DFT results

| Formula | Case | Functional | Remark | Direct NMP electron capture cross section, 300 K, charge state +1 [cm²] | Direct NMP electron capture cross section, 150 K, charge state +1 [cm²] | Direct NMP electron capture cross section, 450 K, charge state +1 [cm²] | Direct multiphonon electron capture coefficient at 300 K for the defect in charge state +1 [cm³/s] | Ea of the electron capture cross section around 300 K, defect initially in charge state +1 [eV] |
|---|---|---|---|---|---|---|---|---|
| rutile (titanium dioxide) | point defect Mo_{Ti}, spin magnetic moments of 1 and 2 μB in charge states +1 and 0, respectively | HSE06 + one-dimensional multiphonon theory | depends on the cell's size; other routes probably dominate; such values missed their lab check badly, and real capture can be far faster | 6.9e-17 | 1.1e-16 | 4.9e-17 | 8.5e-10 | -0.02 |